{"compound": "Al3 V1", "space_group": "I4/mmm", "system": "exchange of a host V atom with a neighboring V vacancy, 3.75 Å hop along (-1, 0, 0) in fractional coordinates, D0_22 phase", "method": "r²SCAN + a wind-force scattering model", "remark": "this method missed its lab check; the scattering model may not suit this case; may be far off, as the crystal has few carriers; rough, as the atom's moment jumps along the path; the functionals differ widely; not relaxed in its magnetic state; its sign is often wrong in transition metals", "electron-wind coefficient K, the wind's effective charge times the resistivity (negative if pushed along the electron flow) (current along the jump) [μΩ cm]": -252}
{"compound": "TaSi2", "space_group": "P6222", "system": "jump of one host Si atom into a neighboring Si vacancy, 2.62 Å jump with fractional vector 0.32, 0.63, 0", "method": "PBEsol + a wind-force scattering model", "remark": "the same calculation in r2SCAN missed its lab check; the calculated sign isn't robust; its sign is often wrong in transition metals", "electron-wind coefficient K, the wind's effective charge times the resistivity (negative if pushed along the electron flow) (current along the jump) [μΩ cm]": 14}
{"compound": "Si2 Zr1", "space_group": "Cmcm", "system": "single Si self-diffusion hop by the vacancy mechanism, 2.39 Å hop between symmetry-equivalent Si sites (Wyckoff 4c, shortest bond Si–Si 2.39 Å), jump vector (0, -0.1, -0.5) in fractional coordinates", "method": "r²SCAN + a wind-force scattering model", "remark": "this method missed its lab check; the calculated sign isn't robust; its sign is often wrong in transition metals", "electron-wind coefficient K, the wind's effective charge times the resistivity (negative if pushed along the electron flow) (current along the jump) [μΩ cm]": -17, "electron-wind coefficient K, the wind's effective charge times the resistivity (negative if pushed along the electron flow) (current along b) [μΩ cm]": -25, "electron-wind coefficient K, the wind's effective charge times the resistivity (negative if pushed along the electron flow) (current along c) [μΩ cm]": -11}
{"compound": "Cu", "space_group": "Fm-3m", "system": "jump of one solute Hf atom into a neighboring Cu vacancy, 2.53 Å jump with fractional vector 0, 0.5, 0.5", "method": "r²SCAN + a wind-force scattering model", "remark": "this method missed its lab check; may depend on the cell's size", "electron-wind coefficient K, the wind's effective charge times the resistivity (negative if pushed along the electron flow) (current along the jump) [μΩ cm]": -199}